Crystal	Symmetry	Method	Result
BiScO3	Pnma	PBEsol	D_calc 7.749 g/cm³; average nearest-neighbor distance ⟨dNN⟩ 2.140 Å; lattice parameter along the a axis 5.842 Å; length of lattice vector b 8.001 Å; lattice parameter c 5.537 Å; shortest interatomic distance involving Bi 2.246 Å
chalcopyrite As₂CdSn	I4̄2d, tetragonal	PBEsol	V/N 28.0 Å³ per atom